compound, symmetry, system, method, result
Sc2Mn3Fe, R-3m, -, SevenNet-0 (machine-learned potential), lowest Γ-point phonon frequency excluding acoustic modes (imaginary reported as negative) 134.2 cm^-1
rhombohedral Hf3N4, "R-3m, #166", -, PET-OMAD-S (machine-learned potential), lowest Γ-point phonon frequency excluding acoustic modes (imaginary reported as negative) 63.78 cm^-1
hexagonal YNi3Cu2, "P6/mmm, #191", biaxially strained by +1.5% in the (0001) plane, DFT (PBEsol), lowest Γ-point phonon frequency excluding acoustic modes (imaginary reported as negative) 64.70 cm^-1
Ba2CaAl, P4mm, -, HSE06 hybrid DFT, lowest Γ-point phonon frequency excluding acoustic modes (imaginary reported as negative) 32.46 cm^-1
trigonal In4P2BiSb, "P3m1, #156", -, DFT (PBEsol), lowest Γ-point phonon frequency excluding acoustic modes (imaginary reported as negative) 21.09 cm^-1
Pt2LiB, P-3m1, -, r2SCAN meta-GGA, lowest Γ-point phonon frequency excluding acoustic modes (imaginary reported as negative) 79.01 cm^-1
tetragonal Pb3HfTi2O9, "P4mm, #99", -, DFT (PBEsol), "lowest Γ-point phonon frequency excluding acoustic modes (imaginary reported as negative) 30.27 cm^-1; orientationally averaged electronic relative permittivity ε_r,∞ 6.849; long-wavelength refractive index n_∞ averaged over polarisation directions 2.617; birefringence n_∥ − n_⊥ relative to the optic axis -0.093"
AlAuOSe, Cmme, -, HSE06 hybrid DFT, lowest Γ-point phonon frequency excluding acoustic modes (imaginary reported as negative) -153.6 cm^-1
orthorhombic ScMoN3, "Ama2, #40", "ε_biax = +4.5% in the (100) plane, all other strains zero", r2SCAN meta-GGA, lowest Γ-point phonon frequency excluding acoustic modes (imaginary reported as negative) -134.3 cm^-1
Ta2WN3, P-62c, on the lattice of Ta2NbN3, r2SCAN meta-GGA, lowest Γ-point phonon frequency excluding acoustic modes (imaginary reported as negative) 105.7 cm^-1
rhombohedral Ga6AlP3Bi4, "R3m, #160", -, PET-OMAD-S (machine-learned potential), lowest Γ-point phonon frequency excluding acoustic modes (imaginary reported as negative) 19.67 cm^-1
monoclinic TaWSe3S, "Pm, #6", -, r2SCAN+D3(BJ), lowest Γ-point phonon frequency excluding acoustic modes (imaginary reported as negative) 57.71 cm^-1
tetragonal Ga4AlSb4As, "I-4m2, #119", -, DFT-LDA, lowest Γ-point phonon frequency excluding acoustic modes (imaginary reported as negative) 47.65 cm^-1
rhombohedral CsAuF6, "R-3m, #166", biaxially strained by -1% in the (0001) plane, DFT (PBEsol), lowest Γ-point phonon frequency excluding acoustic modes (imaginary reported as negative) -32.99 cm^-1
tetragonal BaSrSbF, "P4/nmm, #129", same cell size and shape as BaSrBiF, r2SCAN meta-GGA, "lowest Γ-point phonon frequency excluding acoustic modes (imaginary reported as negative) 25.71 cm^-1; orientationally averaged electronic relative permittivity ε_r,∞ 5.853; long-wavelength refractive index n_∞ averaged over polarisation directions 2.419"
tetragonal LiAgGa2S4, "I-42m, #121", -, PET-MAD-S 1.6 (machine-learned potential), lowest Γ-point phonon frequency excluding acoustic modes (imaginary reported as negative) 63.18 cm^-1